Calculated properties

At the r2SCAN level, the hydrogen interstitial (H_i) in the vicinity of the SiO₂–4H-SiC(1-100) interface (5.6 Å into the amorphous SiO2 from interface 2, bonded to 1 O at charge +1, bonded to 1 O at charge -1) (remark: one site in one model; includes a wider rearrangement of the stack; its rebonding leaves an atom further out short of a bond; involves a charge that breaks a bond of the interface's own; the H stays a proton, with its electrons on the stack's own atoms; not converged with the cell's size; its depth differs with its charge; the same calculation in HSE06 missed its lab check) shows a +1/-1 CTL referenced to the 4H-SiC VBM of 0.74 eV.